Calculated properties

1. a 5-atom Zn cluster on Mo(110), with half a layer of O in threefold hollows (2×1), lowest flat-lying form: r²SCAN+rVV10 (remark: the flat form isn't level) minimum intra-cluster Zn-Zn bond length 2.51 Å, closest contact with a surface O atom 2.21 Å, sum of the Bader charges of the cluster atoms 0.78 e, μ_spin(cluster), Hirshfeld 0.0 Bohr magnetons, adhesion energy of the cluster to the support, without cluster relaxation energy (positive = attractive) 6.01 eV